Computed values

compound, symmetry, system, method, atomic volume [Å3/atom]
BaSrAgGe, #160, -, GGA-PBEsol, 37.3
V₄Pd, #139, -, OFR2, 13.4
Mg₂Sn₂Se₃Te, #8, (100) in-plane biaxial strain of -1%, DFT-LDA, 24.2
In₄GaAs₂P₃, #160, -, r²SCAN, 25.7